compound; case; method; bond length of the newly formed O–Ga bond in the product state [Å]
fivefold site on the (01-12) surface of GaF3; ligand transfer F* + HCOOH → HCOO* + HF, which hands HCOO to a top Ga atom (originally bonded to 5 F), surface unit cell of 2.01 nm²; r2SCAN+rVV10; 1.92